Computed values

At the DFT-r2SCAN level, orthorhombic V₃B₄ in Immm shows a surface energy of the lowest termination of the easiest face at the B-rich limit of 3.05 J/m² and a work function of the lowest termination of the easiest face at the B-rich limit of 4.72 eV.

According to r2SCAN+rVV10, cubic In₂SiF₆ in Fm3̄m has a calculated band gap of 3.93 eV.

At the DFT-r2SCAN level, hexagonal Al₃TaN₄ in P6₃/mmc shows a shear modulus of 244 GPa and a Young's modulus of 576 GPa.

At the DFT-r2SCAN level, CdSb2O4 in P42/mbc shows a shear modulus of 12 GPa and a Young's modulus of 33 GPa.